Calculated properties

According to r2SCAN, IrBaO₅ (space group P1̄, triclinic) has a gap slope with pressure of -12.3 meV/GPa, a theoretical gap slope with log volume of 0.76 eV, a theoretical least direct gap slope with log volume of 0.40 eV, a log moment slope with log volume of 1.60 and a hydrostatic bulk modulus of 61.8 GPa.

According to r2SCAN, GaPdAg₂F₆ (space group P1̄, triclinic) has a gap slope with pressure of 4.4 meV/GPa, a theoretical gap slope with log volume of -0.29 eV, a theoretical least direct gap slope with log volume of -0.66 eV, a log moment slope with log volume of 0.06 and a hydrostatic bulk modulus of 66.1 GPa.

According to r2SCAN, RbBF₄ (space group Pnma, orthorhombic) has a gap slope with pressure of 248 meV/GPa, a theoretical gap slope with log volume of -5.00 eV, a theoretical least direct gap slope with log volume of -5.24 eV and a hydrostatic bulk modulus of 20.2 GPa.

According to r2SCAN+rVV10, TlRbSe₅ (space group Cm, monoclinic) has a gap slope with pressure of -62.0 meV/GPa, a theoretical gap slope with log volume of 1.50 eV, a theoretical least direct gap slope with log volume of 0.79 eV and a hydrostatic bulk modulus of 24.2 GPa.

At the r2SCAN level, RuLuBa₂O₆ (space group Fm3̄m, cubic) shows a gap slope with pressure of -9.7 meV/GPa, a theoretical gap slope with log volume of 1.49 eV, a theoretical least direct gap slope with log volume of 1.52 eV, a log moment slope with log volume of 0.17 and a hydrostatic bulk modulus of 154 GPa.

According to r2SCAN, CuBi₃SrS₆ (space group Pmc2₁, orthorhombic) has a gap slope with pressure of 24.4 meV/GPa, a theoretical gap slope with log volume of -0.95 eV, a theoretical least direct gap slope with log volume of -0.91 eV and a hydrostatic bulk modulus of 38.9 GPa.

At the r2SCAN level, AgYSiS₄ (space group P2₁/m, monoclinic) shows a gap slope with pressure of -49.9 meV/GPa, a theoretical gap slope with log volume of 1.40 eV, a theoretical least direct gap slope with log volume of 1.21 eV and a hydrostatic bulk modulus of 28.1 GPa.

According to r2SCAN+rVV10, Sr3Te2S (space group I4/mmm) has a gap slope with pressure of -74.7 meV/GPa, a theoretical gap slope with log volume of 2.99 eV, a theoretical least direct gap slope with log volume of 2.86 eV and a hydrostatic bulk modulus of 40.0 GPa.

According to r2SCAN+rVV10, AgIn2SbTe2 (space group I-4m2) has a gap slope with pressure of 65.1 meV/GPa, a theoretical gap slope with log volume of -2.91 eV, a theoretical least direct gap slope with log volume of -2.91 eV and a hydrostatic bulk modulus of 44.7 GPa.

At the r2SCAN+U level, SnCoF₆ (space group R3̄, rhombohedral) shows a gap slope with pressure of -8.7 meV/GPa, a theoretical gap slope with log volume of 0.18 eV, a theoretical least direct gap slope with log volume of 0.43 eV, a log moment slope with log volume of -0.01 and a hydrostatic bulk modulus of 21.2 GPa.

At the r2SCAN level, Cu₂F₅ (space group P1̄, triclinic) shows a gap slope with pressure of -19.7 meV/GPa, a theoretical gap slope with log volume of 0.87 eV, a theoretical least direct gap slope with log volume of 0.75 eV, a log moment slope with log volume of -0.55 and a hydrostatic bulk modulus of 44.3 GPa.

According to r2SCAN, Ca2NbN3 (space group C2/c) has a gap slope with pressure of -4.0 meV/GPa, a theoretical gap slope with log volume of 0.50 eV, a theoretical least direct gap slope with log volume of 0.80 eV and a hydrostatic bulk modulus of 124 GPa.

At the r2SCAN level, Eu₃Ba₃NaSi₆O₂₀ (space group Ama2, orthorhombic) shows a gap slope with pressure of 15.4 meV/GPa, a theoretical gap slope with log volume of -1.40 eV, a theoretical least direct gap slope with log volume of -1.47 eV, a log moment slope with log volume of 0.13 and a hydrostatic bulk modulus of 90.8 GPa.

At the r2SCAN level, ordered CaSe₀.₅S₀.₅ (space group R3̄m, rhombohedral) shows a gap slope with pressure of -42.5 meV/GPa, a theoretical gap slope with log volume of 2.40 eV, a theoretical least direct gap slope with log volume of 1.41 eV and a hydrostatic bulk modulus of 56.4 GPa.

At the r2SCAN+rVV10 level, C₁₀H₁₄Br₂ClN (space group P1̄, triclinic) shows a gap slope with pressure of -144 meV/GPa, a theoretical gap slope with log volume of 1.61 eV, a theoretical least direct gap slope with log volume of 1.22 eV and a hydrostatic bulk modulus of 11.2 GPa.

According to r2SCAN, Ca₃BO₃As (space group P6₃/mmc, hexagonal) has a gap slope with pressure of 74.2 meV/GPa, a theoretical gap slope with log volume of -5.05 eV, a theoretical least direct gap slope with log volume of -5.05 eV and a hydrostatic bulk modulus of 68.0 GPa.